Calculated properties

crystal & symmetry & functional & energy of formation [eV/atom] \\
\hline
Na3CuAs3 & C2/m & DFT-r2SCAN & -0.43 \\
Y4MgZn5 & P4/mmm & DFT-r2SCAN & -0.32 \\
Fr2CuAsBr6 & Fm-3m & r2SCAN+rVV10 & -1.10 \\
C$_7$H$_{13}$Cl$_2$N$_3$OPt & P$\bar{1}$, triclinic & r2SCAN+rVV10 & -0.33 \\
Ga$_3$InPt$_4$La$_2$ & P$\bar{4}$m2, tetragonal & DFT-r2SCAN & -1.03 \\
Cu$_4$Pt$_3$Ni & Immm, orthorhombic & DFT-r2SCAN & -0.13 \\
NpSc$_2$Li$_2$S$_6$ & C2/m, monoclinic & DFT-r2SCAN & -1.95 \\
InRuHf$_2$ & P4/mmm, tetragonal & DFT-r2SCAN & -0.46 \\